DFT results

(100) CuAsSe surface (Pnma), 17.4 Å thick film by r2SCAN+SOC → density of states within about 0.2 eV of the Fermi energy 0.082 states/eV per atom